Computed values

[HSE06 hybrid DFT] Rb5InC2O6F2 in Pm, monoclinic: volume = 19.6 Å³ per atom
[r2SCAN meta-GGA] CoNi2Ga in P4/mmm, tetragonal: volume = 11.3 Å³ per atom